Calculated properties

Within optB88-vdW//rev-vdW-DF2, the dissociation of adsorbed CH2NH2 into adsorbed CH2NH and H on Cu(111) (remark: the same calculation in rev-vdW-DF2 missed its lab check) is found to have an activation barrier from the adsorbed reactant of 1.16 eV.

An O atom (bonded to 4 In; 2.63 Å from the defect) at an O vacancy (charge +2; the missing O was bonded to 3 In; nearest metals In at 2.2 Å, In at 2.2 Å, In at 2.8 Å, In at 3.3 Å and In at 3.6 Å) in amorphous indium zinc oxide with an atomic In:Zn ratio of 2:1 was studied in LAK on r²SCAN geometries (remark: such values missed their lab check; a learned potential made the glass; includes a lasting rearrangement of the glass; the sign means little, as η is near 1), where its quadrupole coupling C_Q of ¹⁷O equals -1.47 MHz.

η2-CuAl ((010) single crystal, transport along [001], fully diffuse surface scattering (p = 0)) was studied in r²SCAN + a Boltzmann size-effect model (remark: not checked against measurements; its bulk resistivity comes from a calculation that missed its lab check), where its square-wire resistivity at 295 K (5 nm wide) equals 24.2 μΩ cm, its square-wire resistivity at 295 K (10 nm wide) equals 14.4 μΩ cm and its square-wire resistivity at 295 K (20 nm wide) equals 9.39 μΩ cm.

Within HISS + transition-state theory with a kT/h prefactor, a dangling bond of C3≡Si• type near the SiO2 interface with both polar faces of 4H-SiC (model 3) (0.6 Å into the 4H-SiC from interface 1, the Si face, (0001), of 4H-SiC against SiO2, total charge +1, reaction: Si-H + H on an anion → bare Si + H2) (remark: one path at one site in one model; the reactants have a lower arrangement; the same calculation in HSE06 missed its lab check) is found to have a log10 of the zero-point-corrected forward rate per second (at 125 °C) of 3.3 and a log10 of the zero-point-corrected forward rate per second (at 400 °C) of 7.4.

Zr5Sn3N (P63/mcm) (r2SCAN structure) was studied in HSE06 + Boltzmann transport with a constant mean free path (remark: the same calculation in r2SCAN missed its lab check), where its ordinary weak-field Hall coefficient at 295 K (negative if electron-like) (field along a) equals 4.70 ×10⁻¹⁰ m³/C, its ordinary weak-field Hall coefficient at 295 K (negative if electron-like) (field along c) equals 11.4 ×10⁻¹⁰ m³/C and its ordinary weak-field Hall coefficient at 295 K (negative if electron-like) (averaged over directions) equals 6.95 ×10⁻¹⁰ m³/C.

Within harmonic transition-state theory on r²SCAN+rVV10//rev-vdW-DF2, the reaction (CH3)3CN* → CH3C(CH2)(CH3)N* + H* on Mo(110) precovered with 7.1 Cl per nm² (1.12 nm² cell) (remark: the same calculation in rev-vdW-DF2 missed its lab check on clean surfaces' barriers; the layer rearranges into a higher form than its reference, and a lower one may exist) is found to have a log10 of the forward rate constant in s⁻¹ (200 °C) of 3.1, a log10 of the forward rate constant in s⁻¹ (300 °C) of 4.8, a log10 of the forward rate constant in s⁻¹ (400 °C) of 5.9 and a log10 of the backward rate constant in s⁻¹ (300 °C, per site at unit coverages) of 8.8.

As_i in ferroelectric orthorhombic HfO2 (using elemental reference phases for the atomic chemical potentials) was studied in HSE06 (remark: a lower state may be missing; not checked against measurements), where its formation energy with Fermi level at valence band top (charge +1) equals 4.11 eV and its formation energy with Fermi level at valence band top (charge -1) equals 11.56 eV.

Within BEEF-vdW on rescaled rev-vdW-DF2 geometries, inward transport of atomic hydrogen at the NiSi2 (111) facet terminated by silicon (9.8 hydrogen adatoms per square nanometer (5 per cell), all left on the surface but the most weakly bound, which moves from its best buried site no deeper than 2.58 Å to its best site 2.58 to 5.16 Å deep) (remark: not checked against measurements) is found to have an overall barrier (without zero-point energy) of 0.44 eV.

A C atom (bonded to O and Co; C-O 1.15 Å, C-Co 1.73 Å) of intact adsorbed CoCp(CO)2 on amorphous Al2O3 with 7.2 F atoms/nm² (areal coverage of 0.90 per square nanometer) was studied in HSE06 ΔSCF on r²SCAN+rVV10 geometries (remark: not checked against measurements; one small patch, and a learned potential made the glass; the surface is metastable, as it has a lower form; a bond of the surface opens), where its core-level C 1s binding-energy shift (relative to C bonded to O and Co in gaseous CoCp(CO)2) equals 0.68 eV.

Within rev-vdW-DF2, N-for-Te substitution in a freestanding monolayer of GaTe (remark: a lower bound, as the guest's own compounds aren't counted; not checked against measurements) is found to have a formation energy when neutral (Ga-rich, with N from N2 gas) of 1.19 eV and a formation energy when neutral (Te-rich, with N from N2 gas) of 1.77 eV.

Within RPBE, regular network Ga-O bond near the interface of a-In3GaZn2O8 with an a-Al2O3 overlayer (0.4 Å into the amorphous Al2O3 from interface 1, total charge 0, reaction: Ga-O + HF → Ga-F + H-O) (remark: one path at one site in one model; no saddle lies above both ends; not checked against measurements) is found to have an energy of the transition state relative to the neutral site alone and HF in the gas of 1.14 eV.

Within harmonic transition-state theory on rev-vdW-DF2, the surface reaction SiBrCl_ads → SiCl_ads + Br_ads on C54-type TiSi2(131) terminated by both Si and Ti atoms (axis convention a < b < c) (remark: this method missed its lab check on barriers; further bonds break past the saddle) is found to have a log10 of the forward rate constant in s⁻¹ (200 °C) of 12.2, a log10 of the forward rate constant in s⁻¹ (300 °C) of 12.2, a log10 of the forward rate constant in s⁻¹ (400 °C) of 12.2 and a log10 of the backward rate constant in s⁻¹ (300 °C, per site at unit coverages) of 10.4.

the aqueous species Al(CH4N2O)(H2O)5³⁺ (octahedral, singlet, ligand bound by 1 carbonyl O; ligand, in any protonation state: urea) was studied in ωB97M-V/SMD//B3LYP-D4 with no outer waters, where its Wiberg bond order from Al to the ligand's carbonyl O equals 0.46, its lowest Wiberg bond order from Al to water equals 0.35 and its highest Wiberg bond order from Al to water equals 0.38.

the gas-phase dissociative electron attachment e⁻ + Si(NMe2)4 → Si(NMe2)3⁻ + NMe2 was studied in r²SCAN-D4//ωB97X-D3(BJ) (remark: not checked against measurements), where its thermochemical threshold energy at 0 K equals 2.94 eV.

The reaction O-H* + butanal → O-(butanal·H)* on hydroxylated monoclinic ZrO2(-111), with 4.5 bridging OH per nm² (1.33 nm² cell) was studied in HSE06-D3(BJ)//r²SCAN+rVV10 (remark: r2SCAN+rVV10 missed its lab check on barriers; includes a rearrangement of the surface), where its activation barrier (from the adsorbed state) equals 0.56 eV.

Within r²SCAN+rVV10 in VASP, AlMe3 adsorbed on zinc-blende ZnS(110), with one H2S for each top Zn, a third of them split into SH and H (not dissociated, surface concentration 0.82E14 cm-2) (remark: not checked against measurements) is found to have an adsorption energy (against half a free Al2Me6 molecule) of -0.41 eV.

Br_O in rutile TiO2 (P4_2/mnm) (growth conditions chosen to minimise the dopant's formation energy, chemical potentials of -1.1 eV (Br) and -3.71 eV (O) referenced to the elements) was studied in r²SCAN with HSE06 band edges (remark: not converged with the cell's size; not checked against measurements), where its formation energy with Fermi level at valence band top (charge +1) equals 0.17 eV and its formation energy with Fermi level in mid gap equals 1.85 eV.

The reaction [C2H3O2]* + Ru(chd)(CO)3 → [C2H3O2]Ru(chd)(CO)2* + CO (Ru(chd)(CO)3 = tricarbonyl(1,3-cyclohexadiene)ruthenium) at a full inhibitor layer of acetic acid (bound by AcOH → C2H3O2* + ½ H2; 7.6 per nm²) on clean (0001) facet of Ru (surface cell area 1.57 nm²) was studied in r²SCAN+rVV10 (remark: not checked against measurements; an unconfirmed saddle), where its transition-state energy (relative to the separated reactants) equals 1.92 eV and its activation barrier (from the adsorbed state) equals 2.38 eV.

Within PBE0-D3(BJ)//ωB97X-D3(BJ), the gas-phase dissociation Mo(PMe3)2 → Mo(PMe3) + PMe3 (remark: not checked against measurements; a ground state's spin is unsure) is found to have a bond dissociation energy at 0 K of 0.87 eV.

Ir thermal ALD (CpIr(C2H4)2/purge/N2H4/purge) on Ir(211) (doses: 10 Pa for 2 s then 100 Pa for 10 s, with 5 s purges) was studied in a mean-field microkinetic model on r²SCAN+rVV10//rev-vdW-DF2 (worse than guessing on published processes) (remark: this model missed its lab check; every site acts as a step edge in the model; the precursor already loosens a ligand as it lands; the model has no sink for the precursor's carbon, so any that stays limits growth; no growth of Ir, with solid C favoured; that may be false, as this functional puts deposition too far uphill), where its net Ir growth per cycle (100 °C) equals 0.00 atoms/nm², its net Ir growth per cycle (200 °C) equals 0.00 atoms/nm² and its net Ir growth per cycle (300 °C) equals 0.00 atoms/nm².

Within LDA, anatase TiO2 with 1 Zn for Ti and 1 O vacancy in 16 formula units (lowest arrangement found, stress-free, space group Pm, the ideal anatase cell's axes a ≤ b) (remark: not checked against measurements) is found to have a lattice constant a of 3.714 Å, a lattice constant b of 3.771 Å, a lattice constant c of 9.647 Å, a volume per formula unit of 33.78 Å³ and a largest deviation of a cell angle from 90° of 0.4 degrees.

Within rev-vdW-DF2 on r²SCAN+rVV10 geometries, single Hf atom on free-standing ML 1T-ZrS2 with a top-bottom S vacancy pair at the shortest possible separation (remark: the same calculation in r2SCAN+rVV10 missed its lab check; includes a lasting relaxation of the sheet; the empty opening is metastable; a lower state that displaces an atom of the sheet isn't counted; a site away from the opening is lower) is found to have a binding energy (at its deepest site, against the free atom, positive if bound) of 5.69 eV and an energy relative to an adatom on the pristine sheet (at its deepest site) of -0.09 eV.

the reaction 2 RuCp2(g) + 3 SiH2I2(g) → Ru2Si3(s) + 10 C2H2(g) + 3 H2(g) + 3 I2(g) was studied in r²SCAN+rVV10//rev-vdW-DF2 (remark: this method missed its lab check, putting depositions too far uphill), where its electronic reaction energy equals 23.19 eV, its reaction free energy with each gas at 1 bar (200 °C) equals 14.09 eV, its reaction free energy with each gas at 1 bar (300 °C) equals 12.40 eV and its reaction free energy with each gas at 1 bar (400 °C) equals 10.69 eV.

Within transition-state theory with Eckart tunneling on ωB97M-V//ωB97X-D3(BJ), the bimolecular gas-phase abstraction step H + Si(OCH3)4 → Si(OCH2)(OCH3)3 + H2 is found to have a log10 of the rate constant in cm³ molecule⁻¹ s⁻¹ (100 °C, high-pressure limit) of -14.3, a log10 of the rate constant in cm³ molecule⁻¹ s⁻¹ (200 °C, high-pressure limit) of -13.5, a log10 of the rate constant in cm³ molecule⁻¹ s⁻¹ (300 °C, high-pressure limit) of -13.0 and a log10 of the rate constant in cm³ molecule⁻¹ s⁻¹ (400 °C, high-pressure limit) of -12.5.